Computed values

At the r2SCAN meta-GGA level, NaCdVO4 in Cmcm shows a net magnetization of 0.0 Bohr magnetons per atom.

According to r2SCAN meta-GGA, Li8Bi2O7 in Cm has a net magnetization of 0.0 Bohr magnetons per atom.

At the r2SCAN+rVV10 level, NaLiBe2N2 in I4/mcm, No. 140 shows a net magnetization of 0.0 Bohr magnetons per atom.

At the r2SCAN meta-GGA level, MnFe4S7 in C2, No. 5 shows a net magnetization of 0.0 Bohr magnetons per atom.

According to DFT (PBE), calcium chromate in I41/amd, No. 141 has a net magnetization of 0.0 Bohr magnetons per atom.

According to r2SCAN+rVV10, AlV3O6 in R3, No. 146 has a net magnetization of 0.0 Bohr magnetons per atom.

According to r2SCAN+rVV10, bismuth titanate in Fmm2, No. 42 has a net magnetization of 0.0 Bohr magnetons per atom.

At the r2SCAN+U+rVV10 level, K3Fe2Cl9 in P-3m1, No. 164 shows a net magnetization of 0.0 Bohr magnetons per atom.